Formula	System	Method	Remark	Surface energy γ (mean of both faces) [J m-2]
free-standing (100) slab of tetragonal (P42/nmc) Hf0.5Zr0.5O2 with 7 cation layers	clean slab, Hf and Zr on alternating planes, indexed to a 3.6 × 3.6 × 5.2 Å bulk cell	one-shot HSE06 on r2SCAN+rVV10 orbitals and geometries	not checked against measurements; it may have no barrier to the lower form; only metastable	1.6